Computed values

Calculations on the band of the C-H stretch of CH3 bonded to N (one mode per cell) at the reacting site after the step O-H* + SiMe3(NMe2) → O-SiMe2(NMe2)* + CH4 on a-SiO₂ with 4.1 surface OH sites per nm² (in-plane cell area of 1.5 nm²) with rev-vdW-DF2 (remark: one small patch, and a learned potential made the glass; the product may have lower forms) yield a mean length of the bonds involved in the stretch of 1.104 angstrom.